Relaxed structures from a DFT study of these cases:
- Fe on Ga's site with added H near the interface of amorphous SiO2 on amorphous InGaZnO4
- Fe on Ga's site near the interface of amorphous SiO2 on amorphous InGaZnO4

They can include metastable forms and reference structures, such as a clean host or a free molecule. Learned potentials proposed many of the starting structures, and made any amorphous part.

A periodic cell (FeGa19HIn20O150Si35Zn20, charge -1, net moment 1 μB), relaxed in r2SCAN:
246
Lattice="11 0 0 0 11 0 0 0 26.3236" pbc="T T T"
O 6.881 4.553 0.003
O 4.765 10.312 0.045
Si 9.318 10.079 0.096
O 7.626 9.972 0.158
O 9.757 0.559 0.398
O 6.725 1.899 0.398
O 1.551 7.492 0.522
Zn 8.848 2.156 0.638
O 4.641 3.764 0.565
Zn 0.461 5.791 0.6
Ga 6.291 0.165 0.731
O 2.175 2.525 0.729
O 2.118 10.459 0.812
In 5.413 5.804 0.95
O 9.558 6.042 0.995
O 6.666 7.467 1.155
O 10.002 9.051 1.177
In 8.656 7.574 1.936
Ga 0.93 8.726 1.927
Zn 2.998 3.898 2.004
In 1.923 1.026 2.209
O 9.037 3.258 2.191
O 1.069 4.752 2.203
O 6.086 10.782 2.488
O 4.319 5.406 2.692
Zn 4.655 9.382 2.732
O 2.721 8.467 2.833
Ga 10.684 3.641 2.878
O 10.953 7.49 3.096
O 0.755 10.259 3.142
O 6.003 2.852 3.151
O 0.431 2.023 3.28
O 3.543 10.938 3.32
O 3.139 2.54 3.446
Zn 7.872 2.533 3.524
O 8.17 8.557 3.688
Ga 5.582 4.517 3.806
Zn 3.669 6.998 3.755
O 7.043 5.634 3.935
Zn 0.799 5.926 3.944
Zn 7.435 10.306 3.879
In 5.067 1.209 4.023
O 8.576 0.845 4.245
Ga 2.272 9.864 4.156
O 5.148 8.207 4.256
O 10.359 4.561 4.503
In 10.67 0.638 4.654
In 9.967 8.2 4.817
O 2.437 6.141 4.937
Zn 6.844 7.406 4.895
Ga 2.599 2.228 5.198
O 6.168 10.861 5.269
O 1.784 0.573 5.383
O 7.327 3.143 5.53
O 4.799 4.588 5.467
In 8.391 4.96 5.473
O 2.671 9.023 5.704
O 10.533 9.886 5.772
O 4.299 1.9 5.922
O 8.608 6.986 5.875
Zn 5.046 9.304 5.977
O 0.22 7.033 6.108
O 10.173 1.907 6.292
O 1.901 3.59 6.252
Zn 10.922 3.71 6.327
Ga 3.189 4.997 6.302
In 8.004 1.273 6.375
Ga 1.92 7.553 6.534
Ga 5.666 3.504 6.757
O 6.231 7.921 6.934
O 9.535 4.802 7.304
In 2.054 10.52 7.262
O 3.029 6.405 7.449
Ga 10.053 6.653 7.539
O 8.145 10.546 7.539
O 6.199 1.821 7.583
O 6.703 4.889 7.604
O 4.267 10.146 7.566
Ga 4.571 0.959 7.69
Zn 10.051 9.9 7.669
O 4.061 3.941 7.922
Ga 7.536 8.824 7.866
O 2.812 1.304 8.208
O 1.609 8.649 8.182
Zn 10.46 1.732 8.341
O 9.258 8.176 8.258
O 0.375 0.047 8.431
O 8.572 2.224 8.426
Zn 5.722 6.57 8.405
Ga 2.483 3.069 8.53
Ga 7.992 4.025 8.682
O 0.646 3.302 8.789
O 0.385 6.195 8.811
Ga 6.942 1.369 9.363
In 2.308 6.985 9.417
O 4.391 7.615 9.486
O 6.877 8.986 9.59
O 5.126 0.669 9.656
Ga 10.761 4.712 9.681
In 4.815 9.581 9.758
O 6.687 3.184 9.889
Zn 4.955 4.136 9.928
O 8.944 4.921 9.974
Zn 1.01 9.678 9.982
O 3.252 3.055 10.301
O 6.134 5.823 10.363
O 3.369 5.622 10.644
O 2.916 10.144 10.739
O 7.755 0.611 10.84
In 8.477 9.49 10.836
O 10.38 10.337 10.788
In 3.256 1.137 11.02
O 1.436 8.044 11.106
O 0.53 4.966 11.348
Ga 4.782 6.683 11.326
O 9.787 2.502 11.382
Fe 7.887 5.988 11.366
O 9.165 7.378 11.412
Zn 2.345 4.258 11.543
In 7.736 2.632 11.749
Ga 10.612 0.892 11.771
O 1.32 1.584 11.935
O 4.766 8.453 12.056
O 5.691 2.431 12.295
In 0.155 6.917 12.312
H 7.096 6.807 12.372
Zn 10.48 3.861 12.588
O 7.598 4.561 12.557
In 2.711 8.906 12.733
O 7.554 9.403 12.718
O 3.614 1.087 13.123
O 4.562 5.69 13.094
O 9.937 0.03 13.336
O 2.173 6.846 13.41
Zn 8.433 7.776 13.401
Zn 7.929 0.168 13.486
Si 5.141 1.515 13.541
O 2.45 4.147 13.481
Ga 5.769 9.184 13.521
O 5.956 0.102 13.645
O 10.165 5.524 13.617
O 10.322 8.35 13.667
O 1.338 10.086 13.754
O 8.211 2.045 13.943
In 6.002 4.228 13.891
Si 3.108 5.606 13.903
In 1.88 2.042 13.964
O 10.836 2.688 14.11
Si 10.79 9.837 14.1
O 4.07 9.219 14.506
O 6.681 7.925 14.579
O 5.191 2.53 14.775
Si 9.433 2.514 14.92
Si 9.719 5.428 15.169
O 9.032 3.994 15.476
O 6.301 5.382 15.509
O 3.39 5.646 15.501
O 8.647 6.625 15.456
Si 7.01 6.777 15.681
O 10.312 10.007 15.659
O 2.124 2 15.943
O 0.018 5.602 16.11
Si 4.054 9.687 16.07
O 9.688 1.528 16.176
O 5.348 10.633 16.275
O 2.733 10.491 16.53
O 7.873 10.732 16.536
Si 9.475 10.987 16.623
Si 3.578 5.11 17.016
Si 2.473 0.996 17.121
O 4.407 3.745 17.061
O 4.261 8.453 17.083
O 6.683 7.341 17.164
Si 6.487 0.183 17.255
O 6.32 1.787 17.415
O 2.079 4.907 17.635
Si 0.563 5.467 17.609
Si 4.962 2.526 17.932
Si 5.253 7.481 17.906
O 3.786 1.419 17.997
O 4.408 6.111 17.994
O 9.954 10.746 18.143
O 1.272 0.968 18.207
O 0.549 6.964 18.248
O 10.576 4.522 18.492
O 6.391 10.533 18.742
Si 10.924 0.701 19.017
O 10.063 2.047 19.292
O 5.34 3.084 19.418
O 5.673 8.072 19.37
O 2.567 8.095 19.59
Si 1.121 7.364 19.69
Si 10.332 3.556 19.762
Si 5.81 9.606 19.917
O 0.285 0.014 20.429
O 3.111 4.013 20.443
O 4.286 9.963 20.363
O 0.123 8.38 20.461
O 1.31 6.021 20.56
O 0.646 3.503 20.696
Si 4.693 3.842 20.667
O 9.105 4.094 20.701
O 5.265 5.349 20.866
Si 3.29 8.8 20.866
Si 1.759 4.575 21.094
Si 0.57 9.701 21.303
O 6.68 9.779 21.264
O 4.015 7.633 21.744
O 2.128 9.528 21.722
O 4.952 3 22.024
Si 5.002 6.396 22.069
Si 8.812 3.947 22.285
O 6.463 6.96 22.424
O 7.533 3.003 22.536
O 1.911 4.732 22.69
O 10.774 9.819 22.682
O 8.88 8.023 22.847
Si 6.71 10.351 22.796
O 6.039 0.821 22.902
Si 6.092 2.422 23.005
O 10.147 3.414 23.021
O 8.515 5.393 23.019
O 8.291 10.586 23.121
Si 7.834 6.866 23.229
O 4.372 5.553 23.331
Si 9.405 9.463 23.411
O 6.047 9.341 23.845
Si 2.917 5.065 23.897
O 5.77 2.901 24.521
Si 10.567 3.436 24.593
O 2.368 6.356 24.727
O 0.741 2.352 24.829
O 2.966 3.701 24.781
O 7.565 6.911 24.836
O 9.701 9.407 24.99
O 2.999 0.932 25.121
O 2.84 9.091 25.085
O 10.907 4.931 25.176
Si 2.252 2.376 25.438
O 9.138 3.168 25.351
In 8.706 5.267 25.652
Si 2.756 7.581 25.72
In 6.183 8.453 25.658
Si 3.163 10.486 25.899
Si 5.947 3.219 26.098
O 4.308 7.282 26.204

A periodic cell (FeGa19HIn20O150Si35Zn20, net moment 2 μB), relaxed in r2SCAN:
246
Lattice="11 0 0 0 11 0 0 0 26.3236" pbc="T T T"
Si 9.324 10.091 0.109
O 4.752 10.298 0.073
O 7.631 9.978 0.172
O 6.726 1.903 0.407
O 9.766 0.562 0.455
O 1.551 7.482 0.519
Zn 8.842 2.16 0.632
O 4.646 3.765 0.577
Zn 0.459 5.786 0.594
Ga 6.288 0.167 0.725
O 2.165 2.52 0.728
O 2.096 10.441 0.808
In 5.413 5.809 0.939
O 9.554 6.029 1.001
O 6.66 7.475 1.157
O 10.008 9.043 1.173
In 8.651 7.576 1.918
Ga 0.918 8.73 1.903
Zn 3.003 3.892 1.981
In 1.891 1.018 2.192
O 9.045 3.246 2.204
O 1.069 4.749 2.211
O 6.064 10.803 2.487
O 4.306 5.42 2.685
Zn 4.62 9.397 2.675
O 2.7 8.468 2.827
Ga 10.688 3.635 2.882
O 10.956 7.487 3.095
O 0.73 10.262 3.138
O 6.008 2.864 3.161
O 0.457 2.037 3.334
O 3.513 10.943 3.309
O 3.147 2.546 3.437
Zn 7.864 2.515 3.512
Zn 3.662 7.009 3.738
O 8.177 8.572 3.678
Ga 5.565 4.529 3.789
O 7.025 5.649 3.916
Zn 0.802 5.923 3.924
Zn 7.412 10.312 3.859
In 5.031 1.228 3.997
Ga 2.25 9.861 4.144
O 8.563 0.842 4.25
O 5.135 8.238 4.218
O 10.357 4.556 4.513
In 10.65 0.623 4.657
Zn 6.841 7.436 4.84
In 9.975 8.193 4.809
O 2.427 6.159 4.954
Ga 2.551 2.224 5.165
O 6.159 10.909 5.262
O 1.761 0.566 5.389
In 8.396 4.97 5.407
O 4.777 4.592 5.452
O 7.304 3.165 5.569
O 2.665 9.029 5.696
O 10.567 9.864 5.782
O 4.252 1.902 5.915
O 8.602 6.99 5.863
Zn 5.031 9.356 5.923
O 0.231 7.022 6.124
O 1.852 3.586 6.232
O 10.134 1.87 6.314
Zn 10.866 3.675 6.346
Ga 3.157 4.964 6.28
In 7.95 1.249 6.371
Ga 1.951 7.534 6.51
Ga 5.64 3.497 6.731
O 6.196 7.957 6.863
In 1.999 10.494 7.25
O 9.454 4.799 7.299
O 3.194 6.439 7.412
Ga 10.044 6.631 7.527
O 8.12 10.491 7.506
O 6.137 1.82 7.583
Zn 10.007 9.861 7.649
O 4.247 10.134 7.559
Ga 4.512 0.955 7.657
O 6.552 4.922 7.656
O 3.982 3.927 7.901
Ga 7.511 8.764 7.872
Zn 5.332 6.573 8.018
O 2.76 1.269 8.22
O 1.633 8.601 8.179
O 9.235 8.128 8.284
Zn 10.388 1.686 8.351
O 8.503 2.237 8.42
Ga 2.419 3.04 8.514
O 0.328 10.991 8.458
Ga 7.944 4.072 8.646
O 0.582 3.262 8.769
O 0.409 6.124 8.771
Ga 6.857 1.432 9.356
In 2.298 6.956 9.418
O 4.426 7.562 9.494
O 6.862 9.006 9.597
O 5.077 0.663 9.664
Ga 10.729 4.678 9.686
In 4.785 9.563 9.717
O 6.637 3.23 9.891
Zn 4.904 4.149 9.889
O 8.914 4.89 9.982
Zn 0.964 9.642 9.981
O 3.211 3.035 10.277
O 3.409 5.583 10.617
O 6.186 5.769 10.592
O 2.887 10.1 10.724
O 7.702 0.699 10.824
In 8.382 9.678 10.819
O 10.342 10.32 10.831
In 3.215 1.105 10.963
O 1.413 8.009 11.102
O 0.552 4.949 11.329
O 9.813 2.499 11.386
Fe 7.781 6.011 11.41
Ga 4.765 6.687 11.353
Zn 2.363 4.231 11.546
O 9.112 7.162 11.613
In 7.775 2.7 11.72
Ga 10.619 0.887 11.804
O 1.325 1.567 11.94
O 4.772 8.462 12.048
O 5.764 2.518 12.355
H 7.025 6.833 12.387
In 0.211 6.863 12.372
Zn 10.56 3.832 12.604
O 7.66 4.642 12.577
In 2.716 8.926 12.731
O 7.596 9.426 12.73
O 3.654 1.105 13.047
O 4.564 5.69 13.111
O 9.941 0.041 13.373
O 2.201 6.854 13.416
Si 5.16 1.529 13.53
O 2.451 4.147 13.48
Zn 8.522 7.871 13.505
Ga 5.78 9.195 13.514
O 5.981 0.117 13.619
Zn 7.944 0.205 13.583
O 10.269 5.478 13.661
O 10.409 8.374 13.663
O 1.374 10.15 13.754
O 8.237 2.103 13.941
In 5.981 4.209 13.903
Si 3.115 5.598 13.923
In 1.92 2.004 13.969
O 10.872 2.66 14.12
Si 10.834 9.867 14.122
O 6.705 7.902 14.532
O 4.091 9.231 14.495
O 5.152 2.509 14.79
Si 9.469 2.526 14.937
Si 9.771 5.429 15.194
O 8.677 6.635 15.404
O 9.083 4.002 15.51
O 6.346 5.362 15.495
O 3.402 5.633 15.514
Si 7.036 6.767 15.658
O 10.348 10.006 15.677
O 2.149 1.991 15.944
O 0.044 5.646 16.148
Si 4.078 9.688 16.07
O 9.706 1.525 16.179
O 5.379 10.626 16.259
O 2.756 10.487 16.525
O 7.895 10.737 16.507
Si 9.497 10.988 16.637
Si 3.593 5.107 17.037
Si 2.492 0.989 17.128
O 4.419 3.74 17.07
O 6.707 7.344 17.129
O 4.288 8.444 17.067
Si 6.51 0.183 17.249
O 6.335 1.786 17.41
Si 0.584 5.488 17.649
O 2.098 4.921 17.661
Si 4.979 2.521 17.943
Si 5.284 7.481 17.898
O 3.805 1.409 18.003
O 4.445 6.11 17.991
O 1.281 0.956 18.199
O 9.957 10.75 18.159
O 0.566 6.983 18.282
O 10.589 4.535 18.507
O 6.426 10.528 18.731
Si 10.939 0.705 19.029
O 10.08 2.054 19.289
O 5.359 3.082 19.424
O 5.715 8.073 19.354
O 2.592 8.099 19.61
Si 1.144 7.375 19.724
Si 10.344 3.561 19.773
Si 5.844 9.605 19.912
O 0.308 0.025 20.439
O 3.125 4.016 20.431
O 4.319 9.962 20.351
O 0.151 8.392 20.495
O 1.328 6.024 20.582
O 0.659 3.504 20.702
Si 4.705 3.846 20.67
O 9.114 4.098 20.708
O 5.276 5.353 20.873
Si 3.319 8.812 20.878
Si 1.777 4.571 21.098
Si 0.601 9.72 21.324
O 6.709 9.778 21.261
O 2.164 9.554 21.731
O 4.044 7.646 21.757
O 4.952 3.006 22.03
Si 5.022 6.399 22.079
Si 8.82 3.957 22.292
O 6.485 6.962 22.43
O 7.532 3.028 22.547
O 1.937 4.712 22.694
O 10.804 9.841 22.702
Si 6.731 10.361 22.79
O 6.055 0.828 22.887
O 8.902 8.04 22.86
Si 6.096 2.428 23.005
O 10.153 3.412 23.023
O 8.541 5.404 23.034
O 8.31 10.603 23.116
Si 7.857 6.88 23.234
O 4.391 5.557 23.343
Si 9.426 9.483 23.416
O 6.065 9.359 23.848
Si 2.936 5.056 23.9
O 5.765 2.891 24.526
Si 10.573 3.43 24.592
O 2.374 6.343 24.728
O 0.745 2.344 24.826
O 2.979 3.694 24.792
O 7.582 6.923 24.843
O 9.712 9.441 24.998
O 3.001 0.924 25.132
O 2.838 9.083 25.082
O 10.912 4.923 25.182
Si 2.255 2.369 25.434
O 9.142 3.164 25.351
In 8.711 5.264 25.642
In 6.191 8.454 25.649
Si 2.756 7.573 25.715
Si 3.154 10.474 25.901
Si 5.947 3.22 26.098
O 4.31 7.285 26.203
O 6.881 4.556 26.321

A periodic cell (FeGa19HIn20O150Si35Zn20, charge +3, net moment 1 μB), relaxed in r2SCAN:
246
Lattice="11 0 0 0 11 0 0 0 26.3236" pbc="T T T"
Si 9.337 10.085 0.151
O 4.738 10.252 0.176
O 7.646 9.962 0.271
O 6.754 1.882 0.383
O 9.808 0.542 0.526
Zn 8.876 2.142 0.549
O 1.599 7.456 0.524
O 4.689 3.724 0.576
Zn 0.488 5.785 0.579
Ga 6.291 0.16 0.745
O 2.171 2.501 0.758
O 2.066 10.389 0.829
In 5.441 5.774 0.893
O 9.581 6.003 1.013
O 6.665 7.451 1.161
O 10.051 9.026 1.188
In 8.654 7.572 1.867
Ga 0.948 8.749 1.859
Zn 3.049 3.876 1.959
In 1.86 1 2.191
O 9.133 3.218 2.151
O 1.109 4.743 2.22
O 6.049 10.861 2.53
Zn 4.589 9.442 2.613
O 4.334 5.429 2.676
O 2.728 8.485 2.831
Ga 10.741 3.629 2.877
O 0.022 7.497 3.1
O 6.066 2.882 3.238
O 0.724 10.277 3.167
O 3.485 10.977 3.341
Zn 7.904 2.47 3.362
O 0.544 2.078 3.46
O 3.206 2.599 3.476
O 8.197 8.593 3.641
Zn 3.699 7.024 3.709
Ga 5.577 4.554 3.789
Zn 7.424 10.332 3.835
O 7.046 5.667 3.886
Zn 0.864 5.928 3.865
In 5.019 1.259 4.003
Ga 2.248 9.847 4.144
O 8.564 0.878 4.248
O 5.147 8.299 4.224
O 10.386 4.545 4.532
In 10.636 0.626 4.686
Zn 6.856 7.471 4.739
In 9.989 8.177 4.768
O 2.452 6.178 4.968
Ga 2.507 2.224 5.141
In 8.438 4.998 5.33
O 6.21 10.978 5.309
O 1.72 0.584 5.462
O 4.818 4.668 5.483
O 7.314 3.258 5.724
O 2.659 9.046 5.713
O 10.486 9.857 5.777
O 4.218 1.916 5.932
O 8.583 7.013 5.854
Zn 5.047 9.407 5.905
O 0.231 7.01 6.134
O 1.834 3.574 6.317
Zn 10.812 3.64 6.329
Ga 3.162 4.973 6.264
In 7.86 1.245 6.351
O 10.036 1.856 6.383
Ga 1.954 7.533 6.49
Ga 5.679 3.578 6.748
O 6.2 8.031 6.897
In 2 10.494 7.276
O 9.404 4.83 7.351
O 3.226 6.457 7.428
Ga 10.074 6.633 7.536
Ga 4.503 1.021 7.629
Zn 9.999 9.87 7.628
O 4.255 10.189 7.554
O 8.1 10.542 7.628
O 6.116 1.932 7.661
Ga 7.583 8.778 7.802
O 3.945 3.926 7.878
O 6.447 4.963 7.888
Zn 5.259 6.645 7.912
O 1.621 8.581 8.168
O 2.74 1.281 8.294
O 9.251 8.114 8.305
Zn 10.297 1.657 8.385
Ga 2.333 3.07 8.39
O 0.298 10.988 8.469
O 8.45 2.325 8.605
Ga 7.98 4.141 8.626
O 0.513 3.221 8.805
O 0.472 6.119 8.795
In 2.363 6.999 9.426
Ga 6.782 1.645 9.465
O 4.509 7.653 9.495
O 5.051 0.741 9.652
Zn 4.808 4.132 9.728
Ga 10.893 4.683 9.749
O 6.96 9.004 9.689
In 4.693 9.683 9.7
Zn 0.831 9.603 9.935
O 9.011 5.023 9.98
H 6.856 8.083 10.06
O 3.081 3.11 10.239
O 6.578 3.417 10.166
O 2.709 10.107 10.495
O 3.663 5.606 10.593
In 3.005 1.131 10.71
O 6.645 6.581 10.733
O 10.316 10.459 10.879
O 7.48 0.829 10.979
In 8.347 9.966 11.018
O 1.418 8.007 11.108
Fe 8.076 5.841 11.287
O 0.708 4.93 11.4
Ga 4.849 6.882 11.354
O 9.705 2.544 11.552
Zn 2.587 4.317 11.658
O 9.107 7.085 11.777
Ga 10.595 0.972 11.946
O 4.818 8.733 11.92
O 1.355 1.551 12.096
In 7.64 2.645 12.092
O 3.836 0.403 12.506
O 7.906 4.781 12.49
In 0.35 6.863 12.482
In 2.786 9.222 12.628
Zn 10.735 3.768 12.674
O 5.662 2.521 12.896
O 7.645 9.423 12.87
O 4.673 6.274 13.108
Si 4.919 1.144 13.44
O 9.908 0.015 13.462
O 2.202 7.134 13.539
Ga 5.773 9.124 13.538
O 2.96 4.433 13.555
Zn 8.553 7.864 13.641
O 10.428 5.42 13.699
O 10.457 8.386 13.675
O 6.012 0.032 13.849
Si 3.304 6.029 13.932
O 1.371 10.265 13.864
Zn 7.944 0.119 14.071
O 8.269 2.052 14.109
In 1.847 1.459 14.192
O 10.94 2.555 14.163
Si 10.823 9.866 14.203
O 6.63 7.698 14.397
In 4.892 3.777 14.539
O 4.078 9.205 14.508
O 4.002 1.839 14.614
Si 9.559 2.487 15.033
O 6.414 4.983 15.019
Si 9.818 5.403 15.198
O 8.583 6.483 15.232
Si 6.91 6.442 15.409
O 3.628 5.845 15.541
O 9.229 3.965 15.59
O 10.345 9.952 15.756
Si 4.074 9.57 16.113
O 1.708 1.75 16.168
O 10.989 5.817 16.196
O 9.775 1.487 16.273
O 5.403 10.446 16.363
O 7.902 10.783 16.413
O 2.784 10.397 16.598
Si 9.52 10.963 16.721
O 4.392 3.74 16.8
O 6.566 6.904 16.915
Si 3.57 5.178 17.041
O 4.271 8.261 17.02
Si 6.512 0.17 17.241
O 6.207 1.777 17.215
Si 2.375 0.833 17.286
O 2.068 4.915 17.524
Si 0.556 5.521 17.669
Si 5.317 7.346 17.848
Si 4.905 2.535 17.853
O 3.708 1.481 17.977
O 4.425 6.008 18.12
O 9.883 10.692 18.249
O 0.601 6.977 18.353
O 1.332 0.611 18.493
O 10.613 4.502 18.486
O 6.56 10.628 18.756
Si 10.879 0.601 19.182
O 5.326 3.222 19.242
O 5.928 8.085 19.155
O 10.118 2.024 19.261
O 2.643 8.047 19.625
Si 10.381 3.528 19.764
Si 1.195 7.344 19.797
Si 5.958 9.578 19.849
O 4.41 9.899 20.203
O 3.161 3.997 20.424
Si 4.75 3.879 20.61
O 1.367 5.975 20.62
O 0.225 8.362 20.582
O 0.075 10.98 20.645
O 0.71 3.448 20.664
O 9.164 4.08 20.699
O 5.303 5.385 20.84
Si 3.384 8.828 20.842
Si 1.808 4.514 21.116
O 6.759 9.698 21.235
Si 0.643 9.69 21.427
O 4.123 7.687 21.747
O 2.252 9.652 21.654
O 5.087 2.972 21.899
Si 5.052 6.402 22.078
Si 8.887 3.945 22.29
O 6.516 6.933 22.461
O 7.62 2.998 22.558
O 1.955 4.616 22.713
Si 6.837 10.336 22.749
O 6.146 0.799 22.814
O 8.949 8.006 22.87
O 10.963 9.689 22.873
Si 6.172 2.397 22.95
O 10.239 3.418 23
O 8.588 5.382 23.044
O 8.431 10.575 23.013
Si 7.9 6.854 23.245
O 4.392 5.527 23.304
Si 9.49 9.438 23.439
Si 2.955 5.02 23.9
O 6.188 9.386 23.868
O 5.778 2.846 24.472
Si 10.626 3.415 24.575
O 2.393 6.32 24.709
O 0.78 2.316 24.84
O 3.013 3.676 24.828
O 7.628 6.903 24.858
O 9.649 9.428 25.037
O 2.864 9.064 25.09
O 3.032 0.897 25.191
O 10.954 4.898 25.197
O 9.174 3.145 25.297
Si 2.282 2.349 25.455
In 8.754 5.239 25.631
In 6.243 8.43 25.64
Si 2.789 7.542 25.698
Si 3.155 10.438 25.934
Si 5.97 3.189 26.044
O 4.349 7.253 26.166
O 6.904 4.525 26.266

A periodic cell (FeGa19HIn20O150Si35Zn20, charge +4, net moment 2 μB), relaxed in r2SCAN:
246
Lattice="11 0 0 0 11 0 0 0 26.3236" pbc="T T T"
Si 9.306 10.083 0.131
O 7.627 9.959 0.249
O 4.731 10.233 0.182
O 6.754 1.878 0.379
O 9.759 0.551 0.532
O 1.584 7.452 0.521
Zn 8.838 2.159 0.631
O 4.695 3.726 0.576
Zn 0.485 5.783 0.582
Ga 6.279 0.158 0.742
O 2.19 2.496 0.756
O 2.057 10.385 0.827
In 5.441 5.768 0.885
O 9.568 5.989 0.983
O 6.659 7.446 1.152
O 10.037 9.042 1.174
In 8.649 7.567 1.853
Ga 0.958 8.752 1.859
Zn 3.046 3.872 1.962
In 1.876 1 2.196
O 9.083 3.215 2.222
O 1.09 4.735 2.211
O 6.052 10.849 2.525
Zn 4.591 9.427 2.598
O 4.322 5.422 2.666
O 2.732 8.475 2.829
Ga 10.731 3.627 2.891
O 0.008 7.487 3.08
O 6.04 2.874 3.215
O 0.732 10.261 3.165
O 3.494 10.961 3.333
O 0.493 2.044 3.405
Zn 7.88 2.519 3.521
O 3.171 2.578 3.476
O 8.205 8.614 3.608
Zn 3.697 7.014 3.707
Ga 5.573 4.551 3.772
Zn 7.428 10.338 3.831
O 7.05 5.652 3.86
Zn 0.861 5.927 3.865
In 5.021 1.243 3.995
Ga 2.256 9.841 4.147
O 5.154 8.284 4.215
O 8.567 0.866 4.271
O 10.39 4.548 4.534
In 10.65 0.612 4.689
Zn 6.861 7.473 4.702
In 9.99 8.174 4.762
O 2.45 6.169 4.964
Ga 2.537 2.214 5.169
In 8.439 5.027 5.345
O 6.218 10.96 5.303
O 1.736 0.575 5.455
O 4.83 4.652 5.47
O 7.352 3.23 5.654
O 2.678 9.032 5.71
O 8.528 7.054 5.792
O 10.518 9.84 5.774
O 4.247 1.906 5.928
Zn 5.056 9.387 5.911
O 0.224 6.997 6.137
O 1.856 3.57 6.323
Zn 10.829 3.638 6.324
Ga 3.182 4.971 6.263
In 7.893 1.226 6.387
O 10.066 1.848 6.381
Ga 1.959 7.522 6.487
Ga 5.707 3.571 6.731
O 6.196 8.024 6.91
O 9.429 4.84 7.321
In 2.025 10.479 7.28
O 3.241 6.451 7.421
O 4.27 10.185 7.548
Ga 4.53 1.016 7.637
O 6.147 1.931 7.644
Ga 10.158 6.601 7.6
Zn 10.028 9.827 7.628
O 8.133 10.501 7.615
O 6.515 4.961 7.823
Ga 7.601 8.742 7.801
O 3.984 3.924 7.877
Zn 5.27 6.632 7.919
O 1.614 8.56 8.158
O 2.761 1.278 8.28
O 9.269 8.068 8.299
Zn 10.328 1.635 8.383
Ga 2.366 3.069 8.386
O 0.317 10.965 8.461
O 8.473 2.303 8.578
Ga 8.021 4.128 8.615
O 0.544 3.187 8.804
O 0.531 6.066 8.816
In 2.388 7.005 9.435
Ga 6.796 1.656 9.469
O 4.512 7.654 9.493
O 5.073 0.744 9.635
Zn 4.818 4.134 9.743
O 6.978 9.006 9.69
In 4.71 9.682 9.71
Ga 10.944 4.626 9.781
O 9.089 4.963 9.969
Zn 0.832 9.607 9.95
O 6.604 3.441 10.132
H 6.855 8.099 10.091
O 3.097 3.112 10.238
O 2.714 10.109 10.479
O 3.679 5.606 10.604
In 3 1.131 10.705
O 6.619 6.624 10.802
O 10.31 10.484 10.861
O 7.489 0.863 10.993
In 8.341 9.992 11.033
O 1.415 8.012 11.111
Fe 8.105 5.871 11.223
O 0.738 4.926 11.428
Ga 4.842 6.892 11.386
O 9.714 2.57 11.556
Zn 2.615 4.314 11.674
O 9.104 7.106 11.742
Ga 10.59 0.989 11.943
O 4.806 8.751 11.924
O 1.354 1.557 12.09
In 7.65 2.691 12.104
O 3.839 0.413 12.494
O 7.808 4.843 12.457
In 0.362 6.862 12.498
In 2.784 9.232 12.638
Zn 10.748 3.777 12.695
O 5.662 2.537 12.889
O 7.639 9.425 12.873
O 4.655 6.297 13.137
O 9.898 0.023 13.45
Si 4.92 1.156 13.429
Ga 5.766 9.133 13.546
O 2.957 4.44 13.571
O 2.188 7.144 13.56
O 10.389 5.434 13.691
Zn 8.541 7.876 13.665
O 10.443 8.395 13.657
O 6.009 0.042 13.844
O 1.36 10.275 13.86
Si 3.29 6.038 13.956
Zn 7.936 0.135 14.076
O 8.274 2.067 14.108
In 1.849 1.464 14.185
O 10.947 2.559 14.172
Si 10.811 9.874 14.194
O 6.622 7.71 14.408
In 4.888 3.785 14.548
O 4.068 9.217 14.509
O 3.997 1.845 14.603
Si 9.562 2.495 15.039
O 6.408 4.987 15.026
Si 9.804 5.412 15.204
O 8.571 6.493 15.244
Si 6.896 6.448 15.417
O 9.227 3.971 15.596
O 3.609 5.853 15.561
O 10.332 9.954 15.746
Si 4.064 9.577 16.117
O 1.73 1.776 16.166
O 10.985 5.821 16.194
O 9.784 1.488 16.272
O 5.394 10.452 16.361
O 7.895 10.796 16.4
O 2.773 10.408 16.597
Si 9.512 10.966 16.717
O 4.381 3.743 16.806
O 6.546 6.904 16.921
O 4.256 8.268 17.023
Si 3.552 5.176 17.055
Si 6.506 0.176 17.236
O 6.201 1.782 17.213
Si 2.375 0.842 17.291
O 2.05 4.901 17.534
Si 0.544 5.524 17.671
Si 4.901 2.539 17.856
Si 5.297 7.348 17.853
O 3.705 1.483 17.987
O 4.403 6.012 18.132
O 9.869 10.699 18.247
O 0.603 6.979 18.354
O 1.307 0.64 18.476
O 10.59 4.516 18.494
O 6.56 10.628 18.749
Si 10.859 0.615 19.178
O 5.322 3.223 19.247
O 5.911 8.087 19.158
O 10.093 2.036 19.269
O 2.645 8.055 19.628
Si 10.359 3.541 19.77
Si 1.196 7.349 19.797
Si 5.952 9.582 19.841
O 4.407 9.913 20.203
O 3.142 3.985 20.418
Si 4.731 3.88 20.606
O 1.371 5.985 20.63
O 0.225 8.371 20.578
O 0.076 10.992 20.636
O 0.683 3.463 20.678
O 9.147 4.092 20.719
O 5.274 5.389 20.835
Si 3.383 8.841 20.842
Si 1.798 4.517 21.115
O 6.757 9.693 21.227
Si 0.644 9.701 21.416
O 2.25 9.664 21.653
O 4.125 7.705 21.754
O 5.066 2.98 21.902
Si 5.043 6.41 22.07
Si 8.87 3.94 22.304
O 6.522 6.918 22.441
O 7.598 3.007 22.581
O 1.95 4.608 22.716
Si 6.822 10.335 22.736
O 6.13 0.796 22.799
Si 6.147 2.392 22.946
O 8.952 8.005 22.865
O 10.957 9.704 22.861
O 10.205 3.382 23.027
O 8.415 10.576 23.009
O 8.591 5.375 23.091
Si 7.894 6.863 23.239
O 4.388 5.543 23.308
Si 9.485 9.445 23.42
Si 2.957 5.015 23.895
O 6.174 9.382 23.856
O 5.755 2.825 24.474
Si 10.642 3.382 24.581
O 2.375 6.298 24.722
O 0.803 2.301 24.839
O 3.025 3.671 24.824
O 7.614 6.924 24.852
O 9.649 9.449 25.022
O 2.855 9.053 25.09
O 3.047 0.886 25.193
O 10.946 4.888 25.182
O 9.226 3.133 25.384
Si 2.308 2.341 25.454
In 8.737 5.249 25.583
In 6.212 8.43 25.63
Si 2.778 7.531 25.695
Si 3.149 10.425 25.933
Si 5.966 3.182 26.035
O 6.91 4.515 26.244
O 4.338 7.244 26.165
